At the ωB97M-V//ωB97X-D3(BJ) level, the gas-phase dissociation SeH(OSiMe3)⁺ → SeH + OSiMe3⁺ (rearranged) (remark: not checked against measurements) shows a fragmentation energy at 0 K of 0.34 eV. According to ωB97M-V//ωB97X-D3(BJ), loss of neutral InH2 from InH2(NiPr2)⁺ in the gas phase, leaving rearranged NiPr2⁺ (remark: not checked against measurements) has a fragmentation energy at 0 K of 0.29 eV. According to ωB97M-V//ωB97X-D3(BJ), the gas-phase dissociation Fe(acac)3⁻ → Fe(acac)2⁻ + acac (acac: acetylacetonato) (remark: not checked against measurements; spin-contaminated) has a fragmentation energy at 0 K of 3.98 eV. According to ωB97M-V//ωB97X-D3(BJ), the gas-phase dissociation SnCl3(hfac)⁻ → SnCl3 + hfac⁻ (hfac: hexafluoroacetylacetonato) (remark: not checked against measurements) has a fragmentation energy at 0 K of 1.89 eV.